First-principles data

| Crystal | Space group | experiment | Functional | Remark | Formation enthalpy [eV/atom] |
|---|---|---|---|---|---|
| Au2Cu | P6_3/mmc | - | LDA | doubtful: it includes the strain energy of another functional's geometry | 0.01 |
| CdHg2Te3 | Imm2 | - | PBE | doubtful: it includes the strain energy of another functional's geometry | -0.27 |
| K3NaS2O8 | P-3m1 | - | r²SCAN | - | -2.04 |
| Hf3Ta3C4Ge2 | P3m1 | - | rev-vdW-DF2 | - | -0.05 |
| Ge2Sb2Te5 (GST-225) | Cm | Ge2Sb2Te5 (layered tetradymite-like, P-3m1): formation enthalpy -96.16 kJ/mol (298 K, silver-saturated, extrapolated from 455-505 K, EMF of galvanic cells) | PET-OMat-S (machine-learned potential) | - | -0.08 |
| CrPS3 | C2/m | - | r²SCAN | doubtful: it includes the strain energy of another functional's geometry | -0.53 |
| TaNiSi | F-43m | - | PBEsol | - | -0.38 |
| ZrWN2 | P-6m2 | - | SevenNet-0 (machine-learned potential) | - | -0.74 |
| Li2FeO3 | Cmc21 | - | PBEsol | - | -1.65 |
| AgCrTe2 | P-3m1 | - | rSCAN | doubtful: it includes the strain energy of another functional's geometry | -0.25 |
| BiRuO3 | P4mm | - | r²SCAN | doubtful: it includes the strain energy of another functional's geometry | -0.97 |
| BaSrNbZrO6 | Pmmm | - | MACE-MPA-0 (machine-learned potential) | - | -3.12 |